Calculations on BeCuGaS3 [Cc] with MS1 yield a mean electron mass of 0.28 electron masses. Calculations on In5AlP5Sb [Pmm2, no. 25] (under uniaxial strain of +2% in the [100] direction) with GLLB-SC yield a mean electron mass of 0.08 electron masses.